According to r2SCAN with HSE06 band edges, V_In in calcium ferrite-type strontium indium oxide (Wyckoff 4c, x = 0.07, y = 0.25, z = 0.39, in the chemical potential limit that most favors the defect) (remark: further charges may be stable) has a formation energy (charge +1, Fermi level at VBM) of 4.15 eV, a formation energy (charge 0, Fermi level at VBM) of 5.57 eV, a formation energy (charge -1, Fermi level at VBM) of 6.82 eV, a formation energy (charge -2, Fermi level at VBM) of 7.46 eV and a formation energy (charge -3, Fermi level at VBM) of 9.62 eV. According to DFT (r2SCAN), the InAg2PtSc4(0001) surface (space group R-3m) (Sc termination above Pt) has a work function of 2.92 eV. At the DFT (r2SCAN) level, the Rh3HfB(1 1 1) surface (space group Pm-3m) (a half layer of B termination above HfRh3) shows an average surface stress (fxx + fyy)/2 (positive in tension) of 2.2 N/m. According to r2SCAN with HSE06 band edges, V_Cd in B1 cadmium monosulfide (under the most favorable growth conditions for the defect) (remark: further charges may be stable) has a formation energy (charge +4, Fermi level at VBM) of -0.35 eV, a formation energy (charge +2, Fermi level at VBM) of 0.23 eV, a formation energy (charge +1, Fermi level at VBM) of 1.23 eV, a formation energy (charge 0, Fermi level at VBM) of 1.72 eV and a formation energy (charge -2, Fermi level at VBM) of 2.73 eV. At the DFT (r2SCAN) level, the (001) surface of CaMnFeP2 (space group I-4m2) (ending in Ca over P and, on the other side, ending in P over MnFe) shows a mean specific surface energy of 0.97 J/m2 and a mean direction-averaged surface stress (tensile positive) of 0.2 N/m. At the DFT (r2SCAN) level, the ReEuBa2O6(1 1 1) surface (space group Fm-3m) (a half layer of Eu termination above Ba) shows an average surface stress (fxx + fyy)/2 (positive in tension) of 1.6 N/m. At the r2SCAN with HSE06 band edges level, Zr_Y in YPS4 (yttrium thiophosphate) (space group I4_1/acd) (8a site (0, 0.25, 0.38), most favorable growth conditions for the defect) shows a midgap formation energy of 0.85 eV. At the r2SCAN+rVV10 with HSE06 band edges level, Sn_Sb in Ge3Sb2O9 (space group P6_3/m) shows an ε(0/+) − Ev of 1.03 eV, an Ec − ε(0/+) of 3.44 eV, an ε(-/0) − Ev of 1.81 eV and an Ec − ε(-/0) of 2.66 eV. At the r2SCAN+rVV10 level, the Sr3Te2Se(10-10) surface (space group P-3m1) (Sr (out of SrTe) termination above Te (out of SrTe) and SrSe) shows a calculated electronic band gap of the surface of 1.61 eV. According to DFT (r2SCAN), the V_O–Si_Ga complex in beta-gallium sesquioxide (remark: Si_Ga–v_O(+3) has rearranged away from the named sites) has a metastable ε(2+/3+) − Ev of 2.95 eV. At the r2SCAN with HSE06 band edges level, W_Ta in TaMg2N3 (space group C2/m) (remark: further charges may be stable) shows a no. of unpaired e⁻ (charge +1) of 0.00 and a no. of unpaired e⁻ (charge 0) of 1. According to RPA+ on r2SCAN's orbitals, He migration by the interstitial mechanism in GaAs (zinc-blende, charge 0) has an activation energy for 3D migration of 0.69 eV. At the hybrid DFT (HSE06) level, the (121) surface of Al2GeO5 (space group Pnnm) (ending in Al (out of AlO) over 2 O (out of Al2Ge2O7), Al, O, Al2Ge2O5 (out of Al2Ge2O7), O (out of AlO) and O, from the bulk band edges) shows an IP of 8.44 eV. At the hybrid DFT (HSE06) level, O on F's site in BaSr3F8 (space group Pm-3m) shows an ε(+/2+) − Ev of 0.67 eV, an Ec − ε(+/2+) of 7.96 eV, an ε(0/+) − Ev of 1.79 eV, an Ec − ε(0/+) of 6.83 eV, an ε(-/0) − Ev of 4.46 eV and an Ec − ε(-/0) of 4.17 eV. According to DFT (r2SCAN), the half-Heusler SnAuY(1 1 0) surface (SnAuY termination above SnAuY) has a work function of 3.87 eV. According to PBE0, the Zn_In–Mg_In complex in cubic diindium trioxide has an ε(2-/0) − Ev of 2.11 eV.